With r2SCAN meta-GGA, we obtain for Co₇Ge in Pmm2, #25 a formation energy of 0.03 eV atom⁻¹. With r2SCAN meta-GGA, we obtain for Hf₇NbO₁₆ in P1, #1 a formation energy of -3.63 eV atom⁻¹. With r2SCAN+U+rVV10, we obtain for vanadium(III) bromide (VBr₃) in P-1, #2 a formation energy of -1.05 eV atom⁻¹. In experiments on VBr3 (R-3), the formation enthalpy is -433.5 kJ/mol, or -1.123 eV/atom (298 K). Calculations on Ti24Al8C32O in Cm (no spin) with r2SCAN meta-GGA yield a formation energy of -0.65 eV atom⁻¹. With r2SCAN meta-GGA, we obtain for BiPd₃O₆ in Cmmm, #65 a formation energy of -0.72 eV atom⁻¹. With r2SCAN+rVV10, we obtain for Li2HfSe2S in Immm a formation energy of -1.57 eV atom⁻¹. Calculations on La₄MgMo₂O₁₂ in R-3, #148 with r2SCAN+U yield a formation energy of -3.14 eV atom⁻¹. Calculations on tetragonal Tl-2201 with r2SCAN meta-GGA yield a formation energy of -1.60 eV atom⁻¹. Calculations on Cu₈TiSn₃S₁₂ in P1, #1 with HSE06 hybrid DFT yield a formation energy of -0.54 eV atom⁻¹. Calculations on Sc₄Ag₃In in R-3m, #166 with r2SCAN meta-GGA yield a formation energy of -0.34 eV atom⁻¹. Calculations on Hf₃AuC₂ in P6₃/mmc, #194 with r2SCAN meta-GGA yield a formation energy of -0.91 eV atom⁻¹. With r2SCAN meta-GGA, we obtain for Ru₄Ir₃ in R-3m, #166 a formation energy of -0.01 eV atom⁻¹. With DFT (PBEsol), we obtain for MoCr47C48 in P-62m a formation energy of -0.13 eV atom⁻¹. Calculations on CaV₂O₄ in Fddd, #70 with r2SCAN+U yield a formation energy of -2.73 eV atom⁻¹. Calculations on MgZnSi₂P₄ in I-4, #82 with r2SCAN+rVV10 yield a formation energy of -0.44 eV atom⁻¹. With r2SCAN+D4, we obtain for ScSbS₃ in P2₁/m, #11 a formation energy of -1.22 eV atom⁻¹. With HSE06 hybrid DFT, we obtain for Ca5Dy3Mn3Ti5O24 in P1 a formation energy of -3.10 eV atom⁻¹. Calculations on MnP-type MoAs in Pnma with r2SCAN meta-GGA yield a formation energy of -0.27 eV atom⁻¹. With r2SCAN meta-GGA, we obtain for Ni5Ge3 in C2/c a formation energy of -0.27 eV atom⁻¹. Calculations on Tl₂PbBi in P4mm, #99 with r2SCAN meta-GGA yield a formation energy of -0.01 eV atom⁻¹. With r2SCAN meta-GGA, we obtain for AcNbO₄ in I4₁/a, #88 a formation energy of -3.42 eV atom⁻¹. With r2SCAN meta-GGA, we obtain for Cu₁₆Zn₇Sn₈VS₃₂ in P1, #1 a formation energy of -0.57 eV atom⁻¹. Calculations on Ba₂Mg₁₅Al₂ in C2/m, #12 with r2SCAN+rVV10 yield a formation energy of -0.09 eV atom⁻¹. Calculations on K2Pb(SeO4)2 in R-3m with r2SCAN+rVV10 yield a formation energy of -1.39 eV atom⁻¹.